compound & case & functional & remark & average length of the stretching bonds [angstrom] & longitudinal interatomic force constant (Cartesian IFC) of the bond [eV/Å²] & relative contribution of the named vibration to the band [%] \\
\hline
α-cristobalite SiO2(101) with 4.9 single silanols per nm² & band of the Si-O stretch of OH bonded to Si (mixed with the bend of OH bonded to Si; one mode per cell) at the reacting site after the step O-Hf(OMe)3* → O-HfH(OMe)2* + H2C=O (earlier: Hf(OMe)4 monomer binds at O-H and loses OMe as MeOH), 1.6 nm² cell & r²SCAN+rVV10 & the product may have lower forms & 1.614 & 28.1 & 45 \\